Crystal; Symmetry; Functional; Remark; Average distance between Pt and its 14 nearest neighbours [Å]; Average distance between Pd and its 14 nearest neighbours [Å]
Ti₈Co₆PdPt; P2/m, monoclinic; DFT-PBEsol; doubtful; 2.787; 2.797